First-principles data

transition-state theory on optB88-vdW//r²SCAN+rVV10 predicts that bis(ethylcyclopentadienyl)ruthenium adsorbed on a full inhibitor layer of CF3COOH (bound by CF3COOH + NH2* → C2O2F3* + NH3; 3.4 per nm²) on amorphous Si3N4 with surface densities of 4.3 NH2 and 4.3 NH per nm² (1.16 nm² periodic slab model) (remark: not checked against measurements; one patch of a glass that a learned potential made; the slab has a lower form; with estimated vibrations) has a molecular desorption activation energy from the local Arrhenius slope at 250 °C of 0.85 eV, a log10 of the rate coefficient for molecular desorption in s⁻¹ at 150 °C of 8.1, a log10 of the rate coefficient for molecular desorption in s⁻¹ at 250 °C of 10.1 and a log10 of the rate coefficient for molecular desorption in s⁻¹ at 350 °C of 11.4.